DFT results

compound; space group; system; method; remark; result; experiment
ordered Ba0.5Ca0.5AgTeF; No. 99; -; PET-MAD-S 1.6 (machine-learned potential); without LO-TO splitting; highest Γ-point phonon frequency 259 cm⁻¹; -
Sr3Bi2Se4Te2; No. 166; -; HLE17; -; calculated minimum direct energy gap 1.221 eV; -
C20H8Se2; No. 14; -; rVV10; -; formation energy from the elements 0.0 eV atom⁻¹; -
Y2Ni4AlSi3; No. 115; -; GGA-PBEsol; -; near-Fermi-level density of states (DOS, window half-width ≈ 0.2 eV) 0.543 states/eV per atom; -
C6H4S4; No. 2; at 4.5 GPa; r²SCAN+D3(BJ); doubtful: the cell isn't fully relaxed; electron effective mass m* 1.93 m_0; -
Hf4Ru3Co; No. 47; (001) biaxial strain, ε = +1%; r²SCAN; -; total magnetic moment per atom 0.2 μ_B/atom; -
ordered PbS0.25Se0.5Te0.25; No. 166; R3m ordered phase, 40% dissimilar pairs; r²SCAN; -; atomic volume 30 Å3/atom; -
NiPbBr6; No. 148; -; optB88-vdW; -; "single-crystal elastic constant C44 12.75 GPa; νH 0.346; polycrystalline P-wave velocity 2.902 km/s; aggregate shear-wave velocity VS 1.407 km/s; Debye temperature derived from elastic moduli 153.5 K"; -
germanium disulfide; No. 137; +2% strain applied along the [001] axis; GLLB-SC; -; calculated VBM–CBM gap 2.4 eV; unstrained GeS2 (phase not stated): band gap 3.4 eV
C7H9NO2S; No. 1; (100) biaxial strain, ε = +0.75%; r²SCAN+D3(BJ); doubtful; electron effective mass m* 2.38 m_0; -
MgZrIrAl; No. 216; -; HSEsol; -; atomic volume 16 Å3/atom; -
YAgSe2; No. 166; -; rVV10; doubtful; orientationally averaged effective hole mass (harmonic average) 0.310 m_0; -